Calculated properties

According to HSE06-D3(BJ)//r2SCAN+rVV10, the etch reaction AlF3(s) + Hacac(g) → AlF2(acac)(g) + HF(g) of bulk AlF3 [R-3c] (remark: only r2SCAN+rVV10 has a lab check's verdict) has a total reaction energy per atom removed of 1.94 eV.
At the rev-vdW-DF2//r2SCAN+rVV10 level, the reaction Al* + 3 F* + TMEDA(g) → Al vacancy + AlF3(TMEDA)(g) (TMEDA = tetramethylethylenediamine) at a top Al atom (originally bonded to 3 F and 3 O) on surface-fluorinated α-Al₂O₃(0001), 10.2 F nm⁻² (rebuilt surface geometry, in-plane cell area 1.37 nm²) (remark: not checked against measurements; the starting site has a lower form; the surface has many rebuilt forms, and lower ones may exist) shows a total reaction energy per atom removed of 2.03 eV.
According to ωB97M-V//r2SCAN+rVV10, the reaction Hf* + 4 F* + 3 H2(g) → Hf vacancy + HfH3F(g) + 3 HF(g) at a top Hf atom (originally bonded to 6 F) on HfF₄(100) (1.52 nm² supercell) (remark: r2SCAN+rVV10 missed its lab check on which materials etch) has a total reaction energy per atom removed of 10.22 eV.